DFT results

F6FeRb (R-3m, No. 166), same cell size and shape as RbRuF6 / HSE06 hybrid DFT / magnetic moment 0.38 μB per atom
Cd2Ge8S5SeTe4 (Cm, No. 8) / HISS / calculated lowest direct bandgap 1.458 eV
BaO6PbSn2 (Amm2, No. 38), +1% (001) biaxial strain / GLLB-SC / electron effective mass m* 0.32 m_e
AlNiTi6 (Pm-3, No. 200), -0.5% (001) biaxial strain / r²SCAN+rVV10 / average volume per atom 15.5 Å3/atom
ordered In0.5Ga0.5As (R-3m, No. 166), +1.5% (11-20) biaxial strain / revTPSS / electronic DOS in a window of about ±0.2 eV centered on the Fermi energy 0.550 states/eV per atom / Fermi-surface average of v_F 7.495 10⁵ m/s
Co2Fe4Pd (I4mm, No. 107) / r2SCAN meta-GGA (remark: doubtful: it includes the strain energy of another functional's geometry) / formation energy per atom -0.10 eV atom⁻¹
Al8AsN7 (Fmm2, No. 42) / r2SCAN meta-GGA / transverse acoustic velocity v_T in polycrystalline form 5.592 km s⁻¹ / θ_D from elastic constants 817.3 K
KCu4S3 (P4/mmm), +2% biaxial strain in the (001) plane / r2SCAN meta-GGA / electronic DOS in a window of about ±0.2 eV centered on the Fermi energy 0.500 states/eV per atom
BaNiPb3 (I4mm, No. 107), same cell size and shape as BaPdPb3 / DFT (PBEsol) / electronic DOS in a window of about ±0.2 eV centered on the Fermi energy 0.396 states/eV per atom / VRH shear modulus G 19.66 GPa / E_VRH 50.46 GPa / elastic constant C11 66.78 GPa / elastic constant C12 28.55 GPa / elastic constant C13 24.01 GPa
C4H5NO4Se (P-1, No. 2), same cell size and shape as C4H5NO4S / HSE06+D3(BJ) / electron effective mass m* 1.94 m_e
CuTa2W5 (Pm, No. 6), same cell size and shape as TiTa2W5 / r2SCAN meta-GGA / average nearest-neighbor distance ⟨d_NN⟩ 2.734 angstrom / average Cu-site bond length (8 nearest neighbors) 2.775 angstrom
Al3AsPSb (P3m1, No. 156) / DFT (PBEsol) / formation energy per atom -0.31 eV atom⁻¹
CoLiNi2 (P4/mmm, No. 123), same cell size and shape as CoNi2Zn / DFT-LDA / magnetic moment 0.62 μB per atom
Al2Fe3Ga (P4/mmm, No. 123) / DFT (PBEsol) (remark: doubtful) / magnetic moment 0.34 μB per atom
Ge2O6SrZn (R-3, No. 148) / mTASK / electron effective mass m* 0.44 m_e
La3Mg3PdPt2 (P-62m, No. 189) / DFT (PBEsol) / formation energy per atom -0.79 eV atom⁻¹
Co3Si4W (R3, No. 146) / DFT (PBEsol) / average volume per atom 11.8 Å3/atom
AlHfPd6 (Amm2, No. 38) / DFT (PBEsol) / formation energy per atom -0.78 eV atom⁻¹
CsAlS2 (C2/c) / HSE06 hybrid DFT / formation energy per atom -1.47 eV atom⁻¹
Ta2Co (I4/mcm), +2% biaxial strain in the (110) plane, other dimensions held / r2SCAN meta-GGA / energy relative to the unstrained structure 18.67 meV/atom / avg. in-plane stress (+ = tension) 9.309 GPa
Cu6IrNi (P4/mmm, No. 123) / MS-B86bl / electronic DOS in a window of about ±0.2 eV centered on the Fermi energy 0.740 states/eV per atom
FeNiHf2O6 (R3) / DFT (PBEsol) / maximum spin magnetic moment on a single atom 3.662 Bohr magnetons
W5Mn3 (P4/mmm) / PET-OMat-S (machine-learned potential) / incompressibility 206 GPa
MgGeP2 (I-42d) / HSE06 hybrid DFT / average volume per atom 22.0 Å3/atom